Calculated properties

## Ti5Si2C3 (R-3m), (01-18) surface
r2SCAN results
surface energy per unit area: 2.3 J/m^2

## Th2Ge (I4/mcm), (111) surface
r²SCAN+rVV10 results
surface energy per unit area: 1.6 J/m^2

## (112) PbNi<sub>2</sub>V<sub>2</sub>O<sub>8</sub> surface (#110)
r²SCAN+U results
surface energy per unit area: 0.9 J/m^2

## AgZn2AlO4 (Pmn21), (010) surface
r²SCAN+rVV10 results
surface energy per unit area: 1.1 J/m^2

## (001) MnPd<sub>3</sub>Cu<sub>4</sub> surface (#71)
r2SCAN results
surface energy per unit area: 1.7 J/m^2

## HfNb2C2 (R-3m), (01-18) surface
r2SCAN results
surface energy per unit area: 2.4 J/m^2

## Cr3Si (Pm-3n), (221) surface
r2SCAN results
surface energy per unit area: 2.5 J/m^2

## (111) MnNi<sub>4</sub>Al<sub>3</sub> surface (#229)
r2SCAN results
surface energy per unit area: 2.1 J/m^2

## (211) Co<sub>2</sub>AlO<sub>4</sub> surface (#74)
r2SCAN results
surface energy per unit area: 1.9 J/m^2

## (102) La<sub>2</sub>O<sub>2</sub>Te surface (#139)
r2SCAN results
surface energy per unit area: 0.8 J/m^2

## (13-3) GaAl<sub>2</sub>P<sub>3</sub> surface (#9)
r²SCAN+rVV10 results
surface energy per unit area: 1.1 J/m^2

## (021) Lu<sub>6</sub>N<sub>5</sub> surface (#12)
r2SCAN results
surface energy per unit area: 1.8 J/m^2

## MgSnP2 (I-42d), (103) surface
r2SCAN results
surface energy per unit area: 0.9 J/m^2

## (101) NiAl<sub>2</sub> surface (#139), NM calculation
r2SCAN results
surface energy per unit area: 1.7 J/m^2

## (40-1) BiIn<sub>3</sub>Te<sub>3</sub> surface (#8)
r²SCAN+rVV10 results
remark: perhaps lowered by a distortion
surface energy per unit area: 0.4 J/m^2

## (310) ScZr<sub>4</sub>N<sub>4</sub> surface (#87)
r2SCAN results
surface energy per unit area: 1.6 J/m^2

## (20-1) Zr<sub>4</sub>Cu<sub>2</sub>In<sub>5</sub> surface (#12)
r2SCAN results
surface energy per unit area: 1.2 J/m^2

## (100) CaCuF<sub>4</sub> surface (#140)
r²SCAN+U+rVV10 results
surface energy per unit area: 0.8 J/m^2

## (0001) HfZr<sub>3</sub>C<sub>2</sub> surface (#166)
r2SCAN results
surface energy per unit area: 1.7 J/m^2

## GaAl3Sb4 (P-43m), (311) surface
r²SCAN+rVV10 results
surface energy per unit area: 0.8 J/m^2

## Mg2Ag5Sn (Pbam), (041) surface
r2SCAN results
surface energy per unit area: 0.8 J/m^2

## (001) Y<sub>17</sub>Ir<sub>6</sub>AsO<sub>36</sub> surface (#1)
r2SCAN results
remark: may be polar
surface energy per unit area: 1.2 J/m^2

## (110) HoRuGa<sub>3</sub> surface (#221)
PBEsol results
surface energy per unit area: 1.6 J/m^2

## (001) Ruddlesden-Popper K<sub>3</sub>Zn<sub>2</sub>F<sub>7</sub> surface
r2SCAN results
surface energy per unit area: 0.2 J/m^2

## (130) HfZr<sub>2</sub>N<sub>4</sub> surface (#36)
r2SCAN results
surface energy per unit area: 1.7 J/m^2

## CaGa2H2 (P-3m1), (10-11) surface
r2SCAN results
surface energy per unit area: 0.8 J/m^2

## (331) Ba<sub>2</sub>AuBi surface (#225)
r2SCAN results
surface energy per unit area: 0.5 J/m^2

## La2Cd2Zn15 (R-3m), (10-11) surface
r2SCAN results
surface energy per unit area: 1.1 J/m^2

## (100) UCo<sub>3</sub>Si<sub>2</sub> surface (#12)
r²SCAN+rVV10 results
surface energy per unit area: 2.2 J/m^2

## (110) AgBSe<sub>2</sub> surface (#122)
r2SCAN results
surface energy per unit area: 0.2 J/m^2

## (01-1) Tc<sub>3</sub>Mn<sub>4</sub>Ga<sub>2</sub> surface (#2)
r2SCAN results
surface energy per unit area: 1.9 J/m^2

## Li2AgF4 (P21/c), (10-2) surface
r2SCAN results
surface energy per unit area: 0.3 J/m^2